DFT results

[transition-state theory on optB88-vdW//r2SCAN+rVV10] a-MoO3 surface (4.1 OH nm⁻²) representing the native oxide of molybdenum, reaction O-H* + HfCl4 → O-HfCl3* + HCl at a full inhibitor layer of pyridine (bound by pyridine → C5H4N* + H*; 2.0 per nm²), A = 1.46 nm², P = 10 Pa (remark: not checked against measurements; a structure isn't fully relaxed; one patch of a glass that a learned potential made; with estimated vibrations): log10 of the first-order rate constant for desorption of the gaseous product in s⁻¹ at 250 °C = 12.9
[transition-state theory on optB88-vdW//r2SCAN+rVV10] bare Ru(0001), reaction TiBr4 → TiBr3* + Br* at a full inhibitor layer of aniline (bound by aniline → C6H6N* + ½ H2; 1.9 per nm²), 1.57 nm² cell, gas at 10 Pa (remark: not checked against measurements; from a constrained structure, not a true saddle; with estimated vibrations): log10 of the site-normalised net rate (s⁻¹) at 250 °C, parallel reactions not considered = 4.1, log10 of the site-normalised net rate (s⁻¹) at 400 °C, parallel reactions not considered = 4.0, log10 of the site-normalised net rate (s⁻¹) at 550 °C, parallel reactions not considered = 4.0
[rev-vdW-DF2//r2SCAN+rVV10] a-Al2O3 with a surface OH coverage of 7.2 per nm², reaction O-[C8H11O2Si]* + MoO2Cl2 → O-MoOCl2(O[C8H11O2Si])* at a full inhibitor layer of trimethoxy(phenyl)silane (bound by SiPh(OMe)3 + H* → SiC8H11O2* + CH4O; 1.8 per nm²), 1.11 nm² periodic slab model (remark: not checked against measurements; one patch of a glass that a learned potential made; the slab has a lower form): final-state energy with products adsorbed, relative to reactants at infinite separation = -0.85 eV
[r2SCAN+rVV10] disordered RuO2 layer on Ru(0001), with 3.8 OH per nm² (a model of ruthenium's native oxide), carrying the product of O-H* + RuO4 → O-RuO3(OH)*, H2 adsorbed, 1.57 nm² periodic slab model (remark: one patch of a glass that a learned potential made; the reference surface relaxed to a lower form): supercell dipole moment change due to adsorption, positive when the positive end points to the vacuum = -0.03 e Å, Δφ on adsorption = 0.04 eV, ZPVE contribution to the adsorption energy = 0.13 eV, ΔS_ads (harmonic, 250 °C, 1 bar) = -116 J/(mol K)
[transition-state theory on ωB97M-V//r2SCAN+rVV10] methylated amorphous SiO2 with 2.8 × 10¹⁴ Si-CH3/cm² and 1.4 × 10¹⁴ OH/cm² (SiOCH model), reaction O-H* + Ru(tmm)(CO)3 → O-Ru(CO)3(tmm·H)* (Ru(tmm)(CO)3 = tricarbonyl(trimethylenemethane)ruthenium) at a full inhibitor layer of 1,3-diisopropylimidazol-2-ylidene (bound by IiPr + H* → C9H17N2*; 0.7 per nm²), A = 1.45 nm², P = 10 Pa (remark: not checked against measurements; one patch of a glass that a learned potential made; the slab may have a lower form; with estimated vibrations): log10 of the forward rate constant from the adsorbed state (s⁻¹) at 250 °C = -14.2
[r2SCAN+rVV10] clean (100) surface of TiN, reaction TiI4 → TiI3* + I* at a full inhibitor layer of aniline (bound by aniline → C6H6N* + ½ H2; 4.5 per nm²), 1.78 nm² periodic slab model (remark: an unconfirmed saddle): smaller reactive Ti-I separation at the transition state = 3.17 Å, reacting Ti-I distance at the transition state (longer of two) = 3.35 Å
[transition-state theory on ωB97M-V//r2SCAN+rVV10] amorphous Si3N4 surface with 4.3 NH2 nm⁻² and 4.3 NH nm⁻², reaction Ru(tmm)(CO)3 → Ru(tmm)(CO)2* + CO (Ru(tmm)(CO)3 = tricarbonyl(trimethylenemethane)ruthenium) at a full inhibitor layer of pinacolborane (bound by HBpin + H* → BC6H12O2* + H2; 1.7 per nm²), less one molecule per cell,, A = 1.16 nm², P = 10 Pa (remark: not checked against measurements; an unconfirmed saddle; its edge-sharing tetrahedra may be unusually reactive; one patch of a glass that a learned potential made; the slab has a lower form; with estimated vibrations): log10 of the site-normalised net rate (s⁻¹) at 150 °C, parallel reactions not considered = -10.6, log10 of the site-normalised net rate (s⁻¹) at 250 °C, parallel reactions not considered = -8.6, log10 of the site-normalised net rate (s⁻¹) at 350 °C, parallel reactions not considered = -7.2
[transition-state theory on optB88-vdW//r2SCAN+rVV10 (no better than guessing on published processes)] Si(100)-(2×1), with one NH2 and one H on each dimer, and every NH2 on the same side of the row versus amorphous SiO2 with 4.1 OH per nm², initial uptake of methoxo(methyl)bis(methylcyclopentadienyl)hafnium with no inhibitor, at 10 Pa precursor (remark: r2SCAN+rVV10 missed its lab check on sticking probabilities; first steps on ideal surfaces, not a film's selectivity; one patch of a glass that a learned potential made; the reference surface relaxed to a lower form; the slab has a lower form; this approach missed its lab check on selectivity): log10 rate ratio for precursor uptake on nitrided Si versus SiO2 (nitrided Si over SiO2) at 150 °C = -9.3, log10 rate ratio for precursor uptake on nitrided Si versus SiO2 (nitrided Si over SiO2) at 250 °C = -9.1, log10 rate ratio for precursor uptake on nitrided Si versus SiO2 (nitrided Si over SiO2) at 350 °C = -8.8
[transition-state theory on r2SCAN+rVV10] Si(100)(2×1) saturated with one OH/H pair per dimer (all OH on one side of the row), reaction Si-H* + MoCl5 → Si-Cl* + MoHCl4 at a full inhibitor layer of (dimethylamino)trimethylsilane (bound by SiMe3(NMe2) + H* → SiC3H9* + C2H7N; 3.4 per nm²), less one molecule per cell,, A = 1.18 nm², P = 10 Pa (remark: not checked against measurements; an unconfirmed saddle; with estimated vibrations): log10 of the backward rate constant (s⁻¹) at 400 °C = 4.3, log10 γ (γ = reaction probability per collision) at 400 °C = -7.3
[optB88-vdW//r2SCAN+rVV10] pristine Cu(111), reaction [C4H10O3Si]H* + Ru(EtCp)2 → [C4H10O3Si]Ru(EtCp)* + EtCpH (Ru(EtCp)2 = bis(ethylcyclopentadienyl)ruthenium) at a full inhibitor layer of butyltrihydroxysilane (bound by Si(nBu)(OH)3 → SiC4H11O3* + ½ H2; 5.4 per nm²), less one molecule per cell,, 1.48 nm² periodic slab model (remark: not checked against measurements; from a constrained structure, not a true saddle; the reference layer relaxed to a lower form): transition-state energy referenced to the reactants at infinite separation = 3.93 eV, E_TS − E_IS, with the adsorbed state as initial state (IS) = 4.70 eV
[r2SCAN+rVV10] amorphous HfO2 with 6.7 OH per nm², H2O adsorbed on a full inhibitor layer of butyltrihydroxysilane (bound by Si(nBu)(OH)3 + OH* → SiC4H11O3* + H2O; 4.2 per nm²), 1.19 nm² cell (remark: one patch of a glass that a learned potential made; the reference surface relaxed to a lower form): supercell dipole moment change due to adsorption, positive when the positive end points to the vacuum = -0.01 e Å, ZPVE contribution to the adsorption energy = 0.12 eV, ΔS_ads (harmonic, 250 °C, 1 bar) = -151 J/(mol K)
[r2SCAN+rVV10] W-terminated WC(0001), bare, tricarbonyl(trimethylenemethane)ruthenium adsorbed on a full inhibitor layer of (dimethylamino)trimethylsilane (bound by SiMe3(NMe2) → SiC4H12N* + CH3*; 1.1 per nm²), 0.88 nm² periodic slab model: nearest-neighbour distance from the molecule's C to surface W = 2.12 Å, h(Ru) of the precursor above the uppermost heavy atom of the unperturbed layer = -1.0 Å, Bader charge of the adsorbate = -2.96 e
[optB88-vdW//r2SCAN+rVV10] pristine W(110), bis(tert-butylimido)bis(dimethylamido)molybdenum adsorbed on a full inhibitor layer of butanethiol (bound by BuSH → C4H9S* + ½ H2; 6.1 per nm²), less one molecule per cell,, 1.48 nm² periodic slab model (remark: not checked against measurements; the reference layer relaxed to a lower form): energy change on adsorption of the intact molecule (negative if bound) = -1.05 eV
[transition-state theory on optB88-vdW//r2SCAN+rVV10] pristine Pt(111), reaction C5H7O2* + H2O → Hacac + OH* at a full inhibitor layer of acetylacetone (enol) (bound by Hacac → C5H7O2* + ½ H2; 2.4 per nm²), A = 1.67 nm², P = 10 Pa (remark: r2SCAN+rVV10 missed its lab check on layers' densities and losses; a higher saddle may lie on the way; other bonds change too; the loss may only thin the layer): log10 of the site-normalised net rate (s⁻¹) at 150 °C, parallel reactions not considered = -10.5, log10 of the site-normalised net rate (s⁻¹) at 250 °C, parallel reactions not considered = -8.2, log10 of the site-normalised net rate (s⁻¹) at 350 °C, parallel reactions not considered = -6.7, log10 of the site-normalised net rate (s⁻¹) at 450 °C, parallel reactions not considered = -5.6
[transition-state theory on rev-vdW-DF2//r2SCAN+rVV10] Si0.5Ge0.5(100) surface with each dimer's Si bearing OH and its Ge bearing H, on alternate sides of the dimer row, reaction MoOCl4 → MoOCl3* + Cl* (opening one of the surface's Si-Ge bonds), A = 1.22 nm², P = 10 Pa (remark: this method missed its lab check on sticking probabilities; a lower path may exist; an electron probably moves on adsorption; one random arrangement of the alloy; the saddle covers only part of the step; the saddle may be that of another motion; with estimated vibrations): log10 of the forward rate constant from the adsorbed state (s⁻¹) at 250 °C = -1.1
[transition-state theory on r2SCAN+rVV10] amorphous Si2N2O slab bearing NH2 (1.7 nm⁻²), OH (3.4 nm⁻²) and NH (3.4 nm⁻²), reaction O-H* + MoCl5 → O-MoCl4* + HCl, A = 1.18 nm², P = 10 Pa (remark: this method missed its lab check on sticking probabilities; includes a surface proton's move; its edge-sharing tetrahedra may be unusually reactive; one patch of a glass that a learned potential made; the products lie above the transition state; the saddle may be that of another motion; the slab has a lower form): log10 of the site-normalised net rate (s⁻¹) at 150 °C, parallel reactions not considered = 0.6, log10 of the site-normalised net rate (s⁻¹) at 250 °C, parallel reactions not considered = 3.1, log10 of the site-normalised net rate (s⁻¹) at 350 °C, parallel reactions not considered = 4.0, log10 of the site-normalised net rate (s⁻¹) at 450 °C, parallel reactions not considered = 4.1
[r2SCAN+rVV10] bare cubic TaN(100), distorted, inhibitor layer of (dimethylamino)trimethylsilane (bound by SiMe3(NMe2) → SiC5H14N* + ½ H2), 1.54 nm² cell, 0.6 molecules per nm² (remark: its electronic state is in doubt): mean C-Ta bond length to the surface = 2.23 Å, mean N-Ta bond length to the surface = 2.38 Å, average Bader charge on each molecule's largest adsorbed fragment = -0.55 e, Δμ_z of the cell relative to the uninhibited surface, with z along the outward normal and positive meaning positive end outward = 0.36 e Å
[transition-state theory on rev-vdW-DF2//r2SCAN+rVV10] hydroxylated rutile SnO2(110), with 4.7 terminal OH and 4.7 bridging OH per nm², reaction O-H* + MoCl5 → O-MoCl4* + HCl at a full inhibitor layer of (dimethylamino)trimethylsilane (bound by SiMe3(NMe2) + H* → SiC3H9* + C2H7N; 2.3 per nm²), less one molecule per cell,, 1.29 nm² cell, gas at 10 Pa (remark: not checked against measurements; sensitive to the slab's thickness; with estimated vibrations): log10 of the site-normalised net rate (s⁻¹) at 250 °C, parallel reactions not considered = 2.6, log10 of the site-normalised net rate (s⁻¹) at 400 °C, parallel reactions not considered = 1.9, log10 of the site-normalised net rate (s⁻¹) at 550 °C, parallel reactions not considered = 1.5